Formula	Space group	Case	Functional	S at carrier concentration 1e+18 cm⁻³ and T = 900 K [μV K⁻¹]	S at carrier concentration 1e+19 cm⁻³ and T = 900 K [μV K⁻¹]	S at carrier concentration 1e+20 cm⁻³ and T = 900 K [μV K⁻¹]	S at carrier concentration 1e+21 cm⁻³ and T = 900 K [μV K⁻¹]
SrTa2N4	Cmcm	holes	HSE06 + SOC	711	572	376	186
trigonal BaAg2Se2	P-3m1	hole transport	HSE06 + SOC	674	477	291	143